formula & symmetry & system & functional & remark & result \\
\hline
the gas-phase protolysis WOF4 + (CH3)3CNH2 → WO((CH3)3CNH)F3 + HF & - & - & transition-state theory with Eckart tunneling on ωB97M-V//ωB97X-D3(BJ) & this method missed its lab check on rates & log10 of the rate constant in cm³ molecule⁻¹ s⁻¹ (100 °C, high-pressure limit) -17.9; log10 of the rate constant in cm³ molecule⁻¹ s⁻¹ (200 °C, high-pressure limit) -17.1; log10 of the rate constant in cm³ molecule⁻¹ s⁻¹ (300 °C, high-pressure limit) -16.6; log10 of the rate constant in cm³ molecule⁻¹ s⁻¹ (400 °C, high-pressure limit) -16.2 \\
Al diffusion along the (21-31) twin boundary in hcp Ru & - & - & RPBE & the same calculation in r2SCAN missed its lab check & activation energy including any defect formation (along [-12-1-3]) 2.40 eV; activation energy including any defect formation (in the plane, perpendicular to [-12-1-3]) 2.75 eV; activation energy in the easiest direction minus the bulk's -2.03 eV; activation energy in the easiest direction minus the bulk's, plus the segregation energy -2.59 eV \\
gaseous ZrH3Cl & - & name: chlorotrihydridozirconium & binary-encounter-Bethe (BEB) theory on G0W0 levels//ωB97X-D3(BJ) & not checked against measurements & total electron-impact ionization cross section at 100 eV 9.12 Å²; total electron-impact ionization cross section at 200 eV 6.97 Å²; total electron-impact ionization cross section at 500 eV 3.98 Å²; total electron-impact ionization cross section at 1000 eV 2.38 Å² \\
α-cristobalite SiO$_2$(101) surface with 4.9 single silanols/nm² & - & etch step (*O)SiF3 + HF(g) + NH3(g) → *OH + NH3(g) + SiF4(g) (HF breaking the last Si-O back bond, with NH3 as the proton's relay), cell area 1.63 nm² & r2SCAN+rVV10 & a proton is already shared or passed in the adsorbed state; the saddle covers only a later part of the step & zero-point correction to the activation barrier (from the adsorbed state) -0.09 eV \\
bixbyite In$_2$O$_3$ & - & N$_{O}$–Ti$_{In}$ complex, charge +3, spin 1/2, on the In site with 6 O at a mean 2.19 Å, about C1 symmetry, nucleus: In with 5 O at 2.12 to 2.17 Å and 1 N at 2.52 Å, 2.52 Å from the atom with the most spin & DD-PBE0 on HSE06 geometries & - & quadrupole coupling eQVzz/h of ¹¹⁵In 189 MHz; net spin on the atom (in its Voronoi cell) 0.011 electrons \\
a-In–Ga–Zn–O with cation ratio In:Ga:Zn = 2:3:1 & - & In atom (with a share of the trapped electrons; neighbours O at 2.09, 2.16, 2.27 and 2.50 Å; nearest metal In at 2.92 Å; 1.61 Å from the defect) at an O vacancy holding one H (charge -1; as H on metal; the missing O was bonded to 2 In and 2 Ga; nearest metals In at 1.6 Å, In at 2.1 Å, Ga at 2.2 Å, Ga at 2.3 Å and Zn at 3.4 Å) & r2SCAN ΔSCF & not checked against measurements; a learned potential made the glass; metals trap two of the electrons, and in HSE06 such forms are almost never as stable as charge +1; without the cell's charged background, about 0.2 eV higher per unit of positive charge & core-level In 3d binding-energy shift (relative to its element's mean in the defect-free film) -0.28 eV \\
surface reaction SiIN(C(CH$_3$)(NCH$_3$))(CH$_3$)(ads) → SiN(C(CH$_3$)(NCH$_3$))(CH$_3$)(ads) + I(ads) on CoSi$_2$(110) (Co/Si termination) & - & - & RPBE//rev-vdW-DF2 & not checked against measurements & reaction energy (each species adsorbed separately) -1.09 eV \\
first intermediate in the aqueous cleavage of the Hf-N bond of Hf(OH)3-NHHf(OH)3 (a cluster model of the oxidised surface of a nitride of Hf) by HF2⁻ & - & 3 further explicit waters, etchant at 1 mol/L, a path on which the metal first binds the new group; at this point: with the bond whole and a new group other than water on the metal & B3LYP-D4/C-PCM & - & Hf-N distance (bond to the leaving group) 2.268 Å; Hf-F distance (new bond) 2.031 Å; angle between the new bond and the bond to the leaving group 168 degrees \\
amorphous In-Zn oxide (In:Zn = 1:1) & - & In atom (bonded to 6 O; 2.76 Å from the defect) at interstitial H (charge +1; as a hydroxyl; nearest metals Zn at 2.5 Å, Zn at 2.5 Å, Zn at 2.5 Å, In at 2.7 Å and In at 2.8 Å) & r²SCAN & such values missed their lab check, which had only other elements; a learned potential made the glass; includes a lasting rearrangement of the glass & quadrupole coupling C_Q of ¹¹⁵In -103 MHz; field-gradient asymmetry η 0.87 \\
Ag solute at the Σ5(310)[001] STGB in fcc Ir & - & Ir substitutional site, 1.8 Å off the boundary plane, 1 solute/0.94 nm² & r²SCAN & this method missed its lab check & segregation energy from a substitutional site in bulk Ir (negative if bound) -0.09 eV \\
gaseous Ti(MeCp)Br3 & - & name: tribromo(methylcyclopentadienyl)titanium & G0W0@ωB97X-D3(BJ)//ωB97X-D3(BJ) & not checked against measurements & binding energy of occupied level 1 (counted from the highest, with levels of like energy grouped) 9.3 eV; binding energy of occupied level 2 (counted from the highest, with levels of like energy grouped) 9.8 eV; binding energy of occupied level 3 (counted from the highest, with levels of like energy grouped) 10.6 eV; binding energy of occupied level 4 (counted from the highest, with levels of like energy grouped) 10.9 eV; binding energy of occupied level 5 (counted from the highest, with levels of like energy grouped) 11.1 eV; binding energy of occupied level 6 (counted from the highest, with levels of like energy grouped) 11.4 eV \\
hydroxylated bixbyite Y2O3(111), with 3.1 bridging OH per nm² & - & etch step *Y + *OH + HF(g) + H2O(g) → *Y-F + H2O(g) + H2O(g) (HF turning OH into H2O, with H2O as the proton's relay), 1.94 nm² supercell & r2SCAN+rVV10 & not checked against measurements; a lower path may exist & activation barrier (from the adsorbed state) 0.36 eV; transition-state energy (relative to the separated reactants) -1.20 eV; reverse barrier (from the adsorbed products) 1.30 eV \\
single Cl$_2$ molecule on free-standing monolayer hexagonal BN with a four-ring, pyrene-like nanopore of 16 missing atoms, rimmed by 10 atoms each with one H & - & relaxed defect not equivalent on both faces, the upper face chosen by convention & HSE06-D3(BJ) on r2SCAN+rVV10 geometries & r2SCAN+rVV10 missed its lab check on the few such cases measured; bonds of the sheet break open; the molecule pulls one of the sheet's atoms from its place; HCl comes free of the sheet; one such state, which may not be the lowest & energy relative to the free gas (dissociated) -2.49 eV \\
normal spinel MgAl$_2$O$_4$ & - & point defect Ce$_{Al}$ & DD-RSH-CAM & a charge may not be stable; not checked against measurements & lowest stable charge -2 e \\
diamond(111), with one H on each top C atom & - & ordered monolayer of the alkene C10H20 (C-H* + R-CH=CH2 → C-CH2CH2R*, R = octyl) & BEEF-vdW on rev-vdW-DF2 geometries & this kind of calculation missed its lab check & packing density with the lowest energy per molecule (out of 3.65, 4.56 and 5.21) 5.21 molecules/nm² \\
amorphous InGaZnO4 with 6.9 OH per nm² & - & band of the O-H stretch of OH bonded to Hf and In (one mode per cell) at the reacting site after the step O-HfCl3* + H2O → O-HfCl2(OH)* + HCl (earlier: HfCl4 binds at O-H and loses Cl as HCl), 1.2 nm² cell & rev-vdW-DF2 & not checked against measurements; one small patch, and a learned potential made the glass; other bonds also changed, which the equation doesn't show; the product may have lower forms & infrared intensity (per cell, field normal to the surface) 36 km/mol \\
beryllium- and titanium-codoped wurtzite AlN, with 4.17% and 4.17% of cation sites occupied, respectively & - & zero stress, one Al$_{44}$Be$_2$Ti$_2$N$_{48}$ SQS supercell, coherent switching path through the planar layered-hexagonal structure & r2SCAN+rVV10 & this method missed its lab check; real films switch at far lower fields & intrinsic coercive field from the path's steepest slope (forward) 27.3 MV/cm; intrinsic coercive field from the path's steepest slope (backward) 26.9 MV/cm \\
gaseous VCpF & - & name: (cyclopentadienyl)fluorovanadium & binary-encounter-Bethe (BEB) theory on Hartree-Fock orbitals with an ωB97M-V threshold & not checked against measurements & total electron-impact ionization cross section at 50 eV 13.2 Å²; total electron-impact ionization cross section at 70 eV 14.3 Å²; total electron-impact ionization cross section at 100 eV 14.3 Å²; total electron-impact ionization cross section at 200 eV 11.9 Å²; total electron-impact ionization cross section at 500 eV 7.27 Å²; total electron-impact ionization cross section at 1000 eV 4.49 Å² \\
amorphous ternary oxide containing indium and gallium in a mole ratio of 1 to 2 & - & In atom (with a share of the trapped electrons; neighbours O at 2.14, 2.20, 2.28, 2.34, 2.53 and 2.62 Å; nearest metal In at 2.69 Å; 2.66 Å from the defect) at interstitial H (charge -1; as a hydroxyl; nearest metals Ga at 2.4 Å, Ga at 2.6 Å, In at 2.7 Å, Ga at 2.9 Å and In at 2.9 Å) & r²SCAN & such values missed their lab check, which had only other elements; a learned potential made the glass; metals trap two of the electrons, and in HSE06 such forms are almost never as stable as charge +1; includes a lasting rearrangement of the glass & quadrupole coupling C_Q of ¹¹⁵In -328 MHz; field-gradient asymmetry η 0.42 \\
MoN (molybdenum nitride) & No. 62 & Ir diffusion by exchange with a vacancy, replacing molybdenum, paired with a molybdenum vacancy, with b < c < a & r²SCAN & - & Bader charge of Ir (at the transition state) 0.70 e; magnetic moment of Ir (at the transition state) 0.02 μB; relaxation volume (at the transition state) -0.2 Å³; shortest Ir-N distance (at the transition state) 2.10 Å; shortest Ir-Mo distance (at the transition state) 2.66 Å \\
amorphous Ga-Zn oxide (Ga:Zn = 2:1) & - & Ga atom (bonded to 4 O; 2.81 Å from the defect) at an O vacancy (charge +2; the missing O was bonded to 2 Ga and 1 Zn; nearest metals Zn at 2.4 Å, Ga at 2.5 Å, Ga at 2.8 Å, Ga at 2.9 Å and Zn at 3.3 Å) & r²SCAN & not checked against measurements; a learned potential made the glass; without the cell's charged background, about 0.2 eV higher per unit of positive charge; with the core hole its sign may differ & initial-state Ga 1s binding-energy shift (relative to its element's mean in the defect-free film) 0.07 eV; initial-state Ga 1s binding-energy shift (relative to the same atom without the defect) 0.03 eV \\
an extra Pd atom in amorphous Ir45Ta55 & - & relaxed from the largest voids, mean over sites & PBEsol on r2SCAN geometries & the same calculation in r2SCAN missed its lab check; a learned potential made the glass; single hops understate the barrier to diffusion & barrier of the easiest single hop 1.57 eV \\
4H-SiC & - & F$_{C}$–Ge$_{Si}$ complex, 4H polytype, charge 0, spin 1/2, on the hexagonal site of Si and the quasi-cubic site of C, about C1 symmetry, nucleus: Si with 3 C at 1.83 to 1.85 Å and 1 Si at 2.65 Å, with the most spin & PBEsol on HSE06 geometries & - & net spin on the atom (in its Voronoi cell) 0.305 electrons \\
BiSbTe$_3$ & No. 10 & point defect As$_{Bi}$, atomically ordered alloy & DD-RSH-CAM & - & distance from the As atom to its nearest neighbour, Te (charge 0) 2.74 Å; displacement of the As atom from the lattice site (charge 0) 0.03 Å \\
amorphous-phase GeSe & - & reaction Ge-Se + CH3OH → Ge-OCH3 + H-Se of one molecule with one Ge-Se bond, single representative bond, d(Ge–Se) = 2.42 Å, ∠Ge–Se–Ge = 93°, attacked Ge bonded to 3 Se + 1 Ge, leaving Se to 2 Ge & PBE0-D3(BJ) on r2SCAN+rVV10 geometries & a learned potential made the glass & calculated gap of the cell at Γ (before the molecule comes) 1.92 eV; calculated gap of the cell at Γ (with the molecule beside it, before it reacts) 1.97 eV; calculated gap of the cell at Γ (in the product) 1.81 eV \\
amorphous ZnSnO3 & - & reaction Sn-O + NH3 → Sn-NH2 + H-O of one molecule with one Sn-O bond, at one 2.06 Å bond picked as typical, with the attacked Sn bonded to 6 O, and the leaving O to 2 Zn and 2 Sn at angles of 91°, 98° and 104° to the bond, with the molecule beside it, before it reacts & r2SCAN+rVV10 & a learned potential made the glass; other bonds change too & distance from the attacked Sn to the leaving O 2.06 Å; distance from the attacked Sn to the molecule's N 3.15 Å; distance from the molecule's N to the transferred H 1.01 Å; distance from the leaving O to the transferred H 2.03 Å \\
α-quartz GeO2 & P3121 & Al on Ge's site next to F on O's site, charge +1, spin 1/2, about C1 symmetry, nucleus: Al with 3 O at 1.68 to 1.82 Å and 1 F at 1.77 Å, part of the defect, 1.82 Å from the atom with the most spin & DD-PBE0 on HSE06 geometries & HSE06, which gave the structure, may spread the hole too far; the isotropic part lacks core polarization & isotropic ²⁷Al hyperfine coupling a -29.0 MHz; axial ²⁷Al hyperfine coupling b (A∥ = a + 2b) 1.31 MHz \\
cluster of 6 palladium atoms on the otherwise adsorbate-free (110) face of rutile TiO$_2$ & - & lowest-energy structure found, unreacted with the surface & rev-vdW-DF2 & the same calculation in r2SCAN+rVV10 missed its lab check; depends on the slab's thickness & binding energy per atom against isolated adatoms (positive if bound) 0.98 eV; energy to detach one atom as an isolated adatom 0.91 eV; energy per atom relative to the bulk metal 1.37 eV; binding energy per atom against free atoms (positive if bound) 2.65 eV; energy to split into adsorbed clusters of 4 and 2 atoms 1.82 eV; energy to split into adsorbed clusters of 3 and 3 atoms 2.27 eV \\
a-In–Ga–Zn–O with cation ratio In:Ga:Zn = 4:2:3 & - & In atom (neighbours O at 2.07, 2.10, 2.17, 2.22 and 2.24 Å; nearest metal In at 3.26 Å; 4.4 Å from the defect) at an O vacancy holding one H (charge 0; as H on metal; the missing O was bonded to 3 In; nearest metals In at 2.0 Å, In at 2.0 Å, In at 2.3 Å, Zn at 2.8 Å and Zn at 3.0 Å) & HSE06 on r2SCAN geometries & a learned potential made the glass; it may ionize in a larger cell; this form is never the stable one in HSE06 & net s spin on the atom (in its PAW sphere) 0.006 electrons; net p spin on the atom (in its PAW sphere) 0.000 electrons; net d spin on the atom (in its PAW sphere) 0.000 electrons \\
ordered GeSe$_{0.75}$S$_{0.25}$ & No. 2 & point defect Br$_{S}$, atomically ordered alloy & HSE06 & - & distance from the Br atom to its nearest neighbour, Ge (charge +1) 2.65 Å; displacement of the Br atom from the lattice site (charge +1) 0.05 Å \\
the reaction Mo((CH3)3CN)2(N(CH3)2)2* → Mo((CH3)3CN)2(CH3NCH2)(N(CH3)2)* + H* on Mo(321) precovered with 9.0 NH per nm² & - & 1.67 nm² cell & optB88-vdW//rev-vdW-DF2 & the same calculation in rev-vdW-DF2 missed its lab check on clean surfaces' barriers; the layer rearranges into a higher form than its reference, and a lower one may exist; it may split as it lands; the search may have missed a lower arrangement of the layer & activation barrier from the adsorbed reactant 0.78 eV \\
tellurium-doped GaSb (F-43m) with a dopant concentration of 5.5×10²⁰ atoms/cm³ (3.12% of the antimony replaced) & - & periodically repeated neutral impurity, at the pure host's r2SCAN+rVV10 lattice constants, SOC not included & r²SCAN & the same calculation in HSE06 missed its lab check & rise of the absorption edge (undoped host with as many electrons in rigid bands) 0.592 eV; optical effective mass (undoped host with as many electrons in rigid bands) 0.171 m_e; unscreened plasma energy (undoped host with as many electrons in rigid bands) 2.11 eV \\